Calculated properties

Within HSE06 + spin-orbit coupling, electrons as charge carriers in BiN$_{2}$F$_{3}$ [No. 11] is found to have a Seebeck coefficient at 600 K (doping 1e+18 per cm³) of -748 μV/K, a Seebeck coefficient at 600 K (doping 1e+19 per cm³) of -549 μV/K, a Seebeck coefficient at 600 K (doping 1e+20 per cm³) of -351 μV/K and a Seebeck coefficient at 600 K (doping 1e+21 per cm³) of -152 μV/K.